PBEsol gives the hexagonal TiN (10-10) surface (P63/mmc) (5.0-Å-thick slab) an avg. NN distance rNN of 2.013 Å, a slab thickness between the outermost nuclei of 3.600 Å and a minimum nearest-neighbour distance of 1.994 Å.
PBE gives the orthorhombic InGaAsP (010) surface (Pmc21) (7.2-Å-thick slab) an avg. NN distance rNN of 2.498 Å, a slab thickness between the outermost nuclei of 5.221 Å and a minimum nearest-neighbour distance of 2.462 Å.
PBE gives the cubic CsI (110) surface (13.2-Å-thick slab) an avg. NN distance rNN of 3.988 Å, a slab thickness between the outermost nuclei of 9.891 Å and a minimum nearest-neighbour distance of 3.966 Å.
PBEsol gives the (001) surface of CaCl2-type CaBr2 (Pnnm) (4.3 Å film) an avg. NN distance rNN of 2.767 Å, a slab thickness between the outermost nuclei of 2.882 Å and a minimum nearest-neighbour distance of 2.767 Å.
PBE gives the rhombohedral B4N2AsP (11-20) surface (R3m) (7.4-Å-thick slab) an avg. NN distance rNN of 1.646 Å, a slab thickness between the outermost nuclei of 7.033 Å and a minimum nearest-neighbour distance of 1.475 Å.
r2SCAN gives the tetragonal NbN (110) surface (I41md) (4.1-Å-thick slab) an avg. NN distance rNN of 2.082 Å, a slab thickness between the outermost nuclei of 2.872 Å and a minimum nearest-neighbour distance of 2.050 Å.
PBE+D3(BJ) gives a freestanding sheet of monoclinic LuTaS2Se2 (Pm) (1-layer) an avg. NN distance rNN of 2.527 Å, a thickness between the outermost atoms of 3.078 Å, an a-axis length of 3.635 Å and a b-axis lattice constant of 6.457 Å.
PBEsol gives the omega-phase Ti (0001) surface (13.0-Å-thick slab) an avg. NN distance rNN of 2.666 Å, a slab thickness between the outermost nuclei of 10.87 Å and a minimum nearest-neighbour distance of 2.602 Å.